Computed values

BaSr2Cu [R-3m, No. 166], (11-20) slab, 4.3 Å slab; GGA-PBEsol; density of states N(E) averaged over approximately E_F ± 0.2 eV 1.469 states/eV per atom
YRuZn2 [I4/mmm, No. 139], (100) slab, 4.0 Å slab; GGA-PBEsol (remark: doubtful); density of states N(E) averaged over approximately E_F ± 0.2 eV 0.695 states/eV per atom
GdPd2Si [Pnma, No. 62], (001) slab, 8.3 Å slab; GGA-PBEsol; density of states N(E) averaged over approximately E_F ± 0.2 eV 0.753 states/eV per atom; spin polarisation in the vicinity of the Fermi level -33.73 %; max. atomic spin moment m_s 7.002 μ_B
FrVTe2 [C2/c, No. 15]; GGA-PBEsol; density of states N(E) averaged over approximately E_F ± 0.2 eV 0.633 states/eV per atom; spin polarisation in the vicinity of the Fermi level -44.01 %; max. atomic spin moment m_s 0.534 μ_B
Ti3PdAl2 [Cmmm, No. 65], (100) slab, 7.6 Å slab; HLE17; density of states N(E) averaged over approximately E_F ± 0.2 eV 1.515 states/eV per atom
Fe4PdNi7 [P-1, No. 2], (001) slab, 6.1 Å slab; HSE; density of states N(E) averaged over approximately E_F ± 0.2 eV 0.330 states/eV per atom; spin polarisation in the vicinity of the Fermi level -32.34 %; max. atomic spin moment m_s 3.473 μ_B
Ag4Sn [I4/m, No. 87], (110) slab, 4.6 Å slab; HSE (remark: doubtful); density of states N(E) averaged over approximately E_F ± 0.2 eV 0.361 states/eV per atom
TaRh, film, in (001) orientation,, thickness ≈ 11 Å, indexed as {0001} in the underlying hexagonal cell; HSE; density of states N(E) averaged over approximately E_F ± 0.2 eV 0.581 states/eV per atom